Computed values

| Crystal | Symmetry | Case | Method | Remark | Result | experiment |
|---|---|---|---|---|---|---|
| Li2CdSb | - | (110) film, about 7 Å thick, with Mg for the outermost Cd | PBEsol | - | work function 3.80 eV | - |
| PdNiY₂As₂ | Pmc2₁ | - | r²SCAN | doubtful | density of states within about 0.4 eV of the Fermi level 0.346 states/eV per atom | - |
| Ni₃PtSi₄ | P2₁/m | - | r2SCAN+rVV10 | - | energy of formation -0.53 eV per atom | - |
| Al₉PdAg₅Ca₆ | Cm | near configuration | PET-OMat-S (machine-learned potential) | - | interaction energy of the pair (negative for attraction) 0.004 eV | - |
| MnCo | Pmma | - | PBEsol | - | volume 10.0 Å³ per atom | - |
| Hg₄SSe₃ | Pmm2 | - | r²SCAN | - | lattice constant a 4.315 Å; lattice constant b 8.650 Å; lattice constant c 6.138 Å | - |
| (111) BiCs₂F₆ surface | Fm-3m | thickness t = 16.1 Å | r2SCAN+SOC | doubtful: the average over energy may be far from the value at the Fermi level itself, and can even change the other way | density of states within about 0.2 eV of the Fermi level 0.547 states/eV per atom | - |
| LiNbO3-type zinc tin trioxide | R3c | Mg_{Zn}, sublattice concentration 1/8 | PBEsol | - | computed widest gap near the Fermi level 1.361 eV; computed gap between filled and empty levels 1.361 eV | undoped ZnSnO3 (R3c): band gap 3.4 eV |
| Ga3AlN2P2 | R3m | (11-20) surface, 3.5 Å film | r²SCAN | - | mean distance to the nearest neighbour 1.946 Å; distance between the film's outermost nuclei 2.646 Å; shortest distance between two atoms 1.805 Å | - |
| perovskite potassium vanadium trifluoride | Pm-3m | - | PBEsol+U | not the ground state | largest spin moment on one atom 2.739 μB | - |
| (100) BaCaCdAsBi surface | Cmc2₁ | thickness t = 4.6 Å | r²SCAN | - | surface energy 0.61 J/m² | - |
| delta′-dititanium nitride | - | In_{Ti}, sublattice concentration 1/20 | r²SCAN | - | substitution energy 3.51 eV | - |
| Sn₃In₂Ni₆Sb | Pmm2 | - | PET-OMat-S (machine-learned potential) | - | bulk modulus 115 GPa | - |
| (11-20) GaZnZr₄C₂ surface | P-6m2 | thickness t = 8.2 Å | r2SCAN+SOC | - | density of states within about 0.2 eV of the Fermi level 0.610 states/eV per atom | - |
| Ta6Mo2W3Co | Immm | - | EAM (force field) | - | volume 16.5 Å³ per atom | - |
| Ca₂ZnNBi | P2₁/m | - | HSE06 | - | volume 22.8 Å³ per atom | - |
| Ni₄MgCa₂Sb₃ | P-4m2 | neutral V_{Sb} (5-fold site), 30-site supercell, all Δμ = 0 relative to the elemental phases | HSE06 | doubtful: it includes the strain energy of another functional's geometry | defect formation energy 3.54 eV | - |
| PdAu4Sn | P-1 | - | r²SCAN | - | density of states within about 0.4 eV of the Fermi level 0.321 states/eV per atom | - |
| (001) cryolite-type sodium hexafluoroscandate surface | - | thickness t = 12.2 Å | PBEsol | - | surface energy 0.42 J/m² | - |
| Cd3SSe2 | P63mc | (10-10) surface, 3.7 Å film | PBEsol | - | computed band gap 1.75 eV | - |
| YB₄ (yttrium tetraboride) | P4/mbm | N_{B} (site 1 of 3), sublattice concentration 1/32 | r²SCAN | - | density of states within about 0.4 eV of the Fermi level 0.126 states/eV per atom | - |
| Li2RuBr6 | P-31m | - | r2SCAN+D3(BJ) | - | spin polarisation near the Fermi level -100 %; largest spin moment on one atom 1.431 μB | - |
| (010) Ga₂CuPd₃ surface | Ibam | thickness t = 6.6 Å | HSE06 | doubtful: it includes the strain energy of another functional's geometry | surface energy 1.08 J/m² | - |
| (11-20) Co₂RhLa₆ surface | P-31m | thickness t = 13.9 Å | r2SCAN+rVV10 | - | surface energy 0.99 J/m² | - |
| MoVTaC₂ | R3m | - | N12 | doubtful: it includes the strain energy of another functional's geometry | energy of formation -0.43 eV per atom | - |
| Nb4VGa3 | I4/mcm | (101) surface, 4.4 Å film | r²SCAN | - | computed band gap 0.00 eV | - |
| (010) BiTlRbCs surface | Imm2 | thickness t = 9.4 Å | HISS | - | computed smallest direct gap 0.625 eV | - |
| Mg2Zn5O7 | Imm2 | Al substituting for Zn (site 1 of 3), 1 in 10 | r²SCAN | - | lattice constant a 3.226 Å; lattice constant b 22.53 Å; lattice constant c 4.546 Å; mean distance from the doped site to its 4 nearest neighbours 1.796 Å; change in volume per atom -0.021 % | - |
| Sr2N2F | C2/c | (010) surface, 4.2 Å film | PBEsol | - | surface energy 0.77 J/m² | - |
| GeSi15 | R3 | Al substituting for Si (site 5 of 7), 1 in 30 | GFN1-xTB (tight binding) | - | density of states within about 0.4 eV of the Fermi level 0.288 states/eV per atom | - |
| D88 Zr₅Si₃ | - | Ga_{Si}, sublattice concentration 1/12 | LDA | doubtful: it includes the strain energy of another functional's geometry | substitution energy 0.76 eV | - |
| InRuO₄ | P2/c | - | PBEsol | not the ground state | net moment 0.31 μB per atom | - |